## C15 Zn₂Hf (Fd3̄m, no. 227)
PET-MAD-S 1.6 (machine-learned potential) results
heat of formation: -0.27 eV atom⁻¹

## B1 InSb
r²SCAN results
heat of formation: -0.05 eV atom⁻¹
experiment: InSb (zincblende, F-43m): formation enthalpy -30.5 kJ/mol (300 K)